Simulation summary

Crystal & Space group & System & Functional & Remark & Result & observed \\
\hline
TaV$_{3}$C$_{4}$ & No. 221 & - & HSE06 hybrid DFT & - & B$_{0}$ 340 GPa & - \\
Na3AuO & Pm-3m & - & r2SCAN meta-GGA & - & cell length a 4.534 Å; density ρ 5.022 g/cm3; mean NN distance 2.455 Å; shortest bond length from O to its first coordination sphere 2.267 Å; longest O–neighbour distance in the first coordination sphere 2.267 Å & - \\
Ba$_{2}$IrH$_{5}$ & No. 107 & - & vdW-DF-C09 & without LO-TO splitting & highest Γ-point phonon frequency 1890 cm^-1 & - \\
Ra$_{2}$ZnSeO$_{6}$ & No. 225 & - & DFT-LDA & - & computed band gap 0.00 eV & - \\
VRuCoSi3 & R3m & +2% biaxial strain in the (0001) plane & r2SCAN meta-GGA & - & lowest zone-center optical phonon frequency (negative if imaginary) 137.5 cm^-1 & - \\
TlHfS$_{2}$Cl & No. 11 & ε_[010] = +3%, uniaxial & r2SCAN meta-GGA & - & cell length a 8.346 Å; lattice parameter b 3.810 Å; c-axis lattice parameter 8.812 Å; density ρ 5.929 g/cm3; mean NN distance 2.631 Å; shortest bond length from S to its first coordination sphere 2.518 Å & - \\
MnRh2Al3 & P4/mmm & -1.5% biaxial strain in the (001) plane & revTPSS & - & magnetization M 0.40 μB/atom & - \\
YAlO$_{3}$ & No. 156 & - & GAM & - & B$_{0}$ 57 GPa & YAlO3 (GdFeO3-type perovskite, Pnma): bulk modulus 192 GPa (isothermal, from high-pressure compression) \\
InScO$_{3}$ & No. 74 & - & MACE-MPA-0 (machine-learned potential) & - & formation enthalpy -2.59 eV atom⁻¹ & - \\
rhombohedral SrUO$_{4}$ & - & - & r2SCAN meta-GGA & - & cell length a 3.921 Å; c-axis lattice parameter 18.55 Å; density ρ 7.858 g/cm3; mean NN distance 2.178 Å & a = 3.99, c = 18.37 Å \\
Y$_{2}$PdSi & No. 38 & - & r2SCAN+rVV10 & - & formation enthalpy -0.92 eV atom⁻¹ & - \\
TiVW2 & Cmmm & - & MACE-MPA-0 (machine-learned potential) & - & atomic volume 15.5 Å³/atom & - \\